Within PBEsol, Ni₁₂Pt₂FeMn (P4/mmm) is found to have a unit-cell edge length a of 5.032 Å and a c lattice constant of 7.092 Å.